Calculated properties

Q: What does hybrid DFT (HSE06) give for Hf on La's site next to interstitial O in hexagonal La2O3 (space group P-3m1) (charge +2, spin 1/2, about C1 symmetry, nucleus: La with 7 O at 2.32 to 2.73 Å, 2.65 Å from the atom with the most spin)?
A: The spin-up minus spin-down electron count in the atom's Voronoi cell is 0.009 electrons, the site-projected net spin of s character (PAW sphere) is 0.001 electrons, the p contribution to the site's PAW-sphere spin magnetisation is 0.007 electrons, the d contribution to the site's PAW-sphere spin magnetisation is -0.001 electrons and the atomic f spin population ρ_f (PAW sphere) is 0.002 electrons.

Q: What does hybrid DFT (HSE06) give for an yttrium-on-hafnium substitution paired with an yttrium-on-hafnium substitution in monoclinic hafnium(IV) oxide (space group P21/c) (charge -1, spin 1/2, about C1 symmetry, nucleus: Hf with 7 O at 2.05 to 2.21 Å, 2.09 Å from the atom with the most spin) (remark: a lower, rearranged state exists)?
A: The spin-up minus spin-down electron count in the atom's Voronoi cell is -0.017 electrons, the site-projected net spin of s character (PAW sphere) is -0.001 electrons, the p contribution to the site's PAW-sphere spin magnetisation is -0.001 electrons and the d contribution to the site's PAW-sphere spin magnetisation is -0.018 electrons.

Task: estimate the hybrid DFT (HSE06) result for an interstitial hydrogen atom paired with an interstitial hydrogen atom in zircon (ZrSiO4) (charge +1, spin 1/2, about C1 symmetry, nucleus: Zr with 8 O at 2.16 to 2.49 Å, with the most spin) (remark: this charge is never the stable one).
Answer: spin-up minus spin-down electron count in the atom's Voronoi cell 0.722 electrons, site-projected net spin of s character (PAW sphere) 0.063 electrons, p contribution to the site's PAW-sphere spin magnetisation -0.003 electrons, d contribution to the site's PAW-sphere spin magnetisation 0.573 electrons and atomic f spin population ρ_f (PAW sphere) 0.001 electrons

Task: estimate the hybrid DFT (HSE06) result for an interstitial chromium atom in zinc-blende SiGe (an ordered alloy, charge +1, spin 5/2, about Td symmetry, nucleus: Ge with 4 Si at 2.39 to 2.40 Å, 4.9 Å from the atom with the most spin, mean of 4 alike).
Answer: spin-up minus spin-down electron count in the atom's Voronoi cell 0.007 electrons, site-projected net spin of s character (PAW sphere) 0.003 electrons and d contribution to the site's PAW-sphere spin magnetisation 0.002 electrons

Task: estimate the DD-PBE0 on HSE06 geometries result for Ga on Si's site next to interstitial Ni in diamond cubic Si (space group Fd-3m) (charge 0, spin 1/2, about Cs symmetry, nucleus: Si with 1 Ni at 2.33 Å, 3 Si at 2.34 to 2.37 Å and 1 Ga at 2.55 Å, 2.33 Å from the atom with the most spin, mean of 2 alike).
Answer: spin-up minus spin-down electron count in the atom's Voronoi cell 0.077 electrons

Task: estimate the r2SCAN on HSE06 geometries result for a fluorine-on-oxygen substitution paired with a tungsten-on-hafnium substitution in HfZrO4 (hafnium zirconate) (space group Pc) (polar orthorhombic phase, Hf and Zr in alternate (001) planes, charge -1, spin 1, on the O site with 2 Hf and 1 Zr at a mean 2.11 Å, about C1 symmetry, nucleus: Zr with 7 O at 2.07 to 2.34 Å and 1 W at 2.81 Å, 2.81 Å from the atom with the most spin).
Answer: spin-up minus spin-down electron count in the atom's Voronoi cell -0.070 electrons

Task: estimate the PBEsol on HSE06 geometries result for a beryllium-on-gallium substitution paired with an indium-on-gallium substitution in β-gallium sesquioxide (charge +1, spin 1, on the Ga site with 4 O at a mean 1.84 Å and the Ga site with 6 O at a mean 2.00 Å, about C1 symmetry, nucleus: Ga with 4 O at 1.82 to 1.93 Å, 3.2 Å from the atom with the most spin).
Answer: spin-up minus spin-down electron count in the atom's Voronoi cell -0.004 electrons

Q: What does hybrid DFT (HSE06) give for antisite silicon on the carbon sublattice paired with a titanium-on-silicon substitution in 4H-carborundum (4H polytype, charge +3, spin 1/2, on the quasi-cubic site of C and the quasi-cubic site of Si, about Cs symmetry, nucleus: Si with 4 C at 1.88 to 1.91 Å, 5.08 Å from the atom with the most spin, mean of 2 alike) (remark: the ground state is unsure)?
A: The spin-up minus spin-down electron count in the atom's Voronoi cell is 0.013 electrons, the site-projected net spin of s character (PAW sphere) is 0.002 electrons, the p contribution to the site's PAW-sphere spin magnetisation is 0.006 electrons and the d contribution to the site's PAW-sphere spin magnetisation is 0.002 electrons.

Task: estimate the PBEsol on HSE06 geometries result for Mg on Si's site next to P on Si's site in beta-Si3N4 (space group P63/m) (charge 0, spin 1/2, about C1 symmetry, nucleus: Mg with 4 N at 1.92 to 2.00 Å, part of the defect, 2.0 Å from the atom with the most spin).
Answer: spin-up minus spin-down electron count in the atom's Voronoi cell 0.000 electrons

Task: estimate the hybrid DFT (HSE06) result for a magnesium-on-boron substitution paired with a nitrogen vacancy defect in c-boron nitride (charge +1, spin 1/2, about C3v symmetry, nucleus: B with 4 N at 1.55 to 1.57 Å, 2.56 Å from the atom with the most spin, mean of 3 alike).
Answer: spin-up minus spin-down electron count in the atom's Voronoi cell 0.003 electrons and p contribution to the site's PAW-sphere spin magnetisation 0.001 electrons

Q: What does r2SCAN on HSE06 geometries give for a gallium-on-aluminum substitution paired with a silicon-on-aluminum substitution in theta-aluminum(III) oxide (space group C2/m) (charge 0, spin 1/2, on the Al site with 4 O at a mean 1.77 Å and the Al site with 4 O at a mean 1.77 Å, about C1 symmetry, nucleus: O with 1 Si at 1.68 Å and 2 Al at 1.90 to 1.95 Å, 1.68 Å from the atom with the most spin) (remark: this charge is never the stable one)?
A: The spin-up minus spin-down electron count in the atom's Voronoi cell is 0.060 electrons.

Q: What does PBEsol on HSE06 geometries give for a lanthanum-on-zirconium substitution paired with a tantalum-on-zirconium substitution in m-zirconium(IV) oxide (charge +1, spin 1/2, about C1 symmetry, nucleus: La with 7 O at 2.24 to 2.46 Å, part of the defect, 4.42 Å from the atom with the most spin) (remark: a lower, rearranged state exists)?
A: The spin-up minus spin-down electron count in the atom's Voronoi cell is 0.021 electrons.